Simulation summary

- KFeO2 (potassium ferrite) [Pbca, No. 61]: r²SCAN+U shear elastic modulus 26 GPa, Young's modulus (Y) 69 GPa
- HoIn [Pm-3m, No. 221]: r2SCAN shear elastic modulus 23 GPa, Young's modulus (Y) 62 GPa
- TiSn [P6_3/mmc, No. 194]: r2SCAN shear elastic modulus 31 GPa, Young's modulus (Y) 84 GPa
- SiO2 [C2/c]: r2SCAN shear elastic modulus 68 GPa, Young's modulus (Y) 175 GPa [lab value: SiO2 (amorphous): Young's modulus = 73 GPa (bulk); SiO2 (amorphous, fused quartz): shear modulus = 31 GPa (293 K)]
- SrGe3Si4 [R-3m, No. 166]: r2SCAN shear elastic modulus 55 GPa, Young's modulus (Y) 132 GPa
- SrTeO3 [Pbca]: r2SCAN shear elastic modulus 17 GPa, Young's modulus (Y) 44 GPa
- Cs6K4Pd3Pt2C10 [C2/m, No. 12]: r2SCAN shear elastic modulus 14 GPa, Young's modulus (Y) 38 GPa
- KTlBi2Te4 [R-3m, No. 166]: r²SCAN+rVV10 shear elastic modulus 19 GPa, Young's modulus (Y) 47 GPa
- CuScGaF7 [P-1, No. 2]: r²SCAN+D4 shear elastic modulus 19 GPa, Young's modulus (Y) 44 GPa
- Sc2Ti3O9 [Cmc2_1, No. 36]: r2SCAN shear elastic modulus 71 GPa, Young's modulus (Y) 188 GPa
- Sc2HfB6 [P6/mmm, No. 191]: r2SCAN shear elastic modulus 221 GPa, Young's modulus (Y) 493 GPa
- ordered Ta0.5Nb2.5Sn [P-4m2, No. 115]: r2SCAN shear elastic modulus 44 GPa, Young's modulus (Y) 122 GPa
- Mg2ThSiN4 [P3_121, No. 152]: r2SCAN shear elastic modulus 74 GPa, Young's modulus (Y) 188 GPa
- Ni2Cu8Al [I4/mmm, No. 139]: r2SCAN shear elastic modulus 62 GPa, Young's modulus (Y) 165 GPa
- InAlO3 [Pnma, No. 62]: r2SCAN shear elastic modulus 74 GPa, Young's modulus (Y) 192 GPa
- PbPtS [P213]: r²SCAN+rVV10 shear elastic modulus 56 GPa, Young's modulus (Y) 145 GPa
- Li4NbO4 [I4/m, No. 87]: r2SCAN shear elastic modulus 42 GPa, Young's modulus (Y) 107 GPa
- NiSiO3 [R-3]: r²SCAN+U shear elastic modulus 132 GPa, Young's modulus (Y) 334 GPa
- Zn2TiGeN4 [I-4]: r2SCAN shear elastic modulus 78 GPa, Young's modulus (Y) 203 GPa
- Lu2CrTaO7 [Imma, No. 74]: r²SCAN+U shear elastic modulus 113 GPa, Young's modulus (Y) 285 GPa
- PdAl2O4 (palladium aluminate) [I-42d, No. 122]: r2SCAN shear elastic modulus 52 GPa, Young's modulus (Y) 136 GPa
- ordered Ga1.5Al1.5O4 [Cm, No. 8]: r2SCAN shear elastic modulus 62 GPa, Young's modulus (Y) 156 GPa
- Ba(IO3)2·H2O [P-1]: r²SCAN+rVV10 shear elastic modulus 18 GPa, Young's modulus (Y) 46 GPa
- BaSrBiInO6 [P2_1, No. 4]: r2SCAN shear elastic modulus 63 GPa, Young's modulus (Y) 164 GPa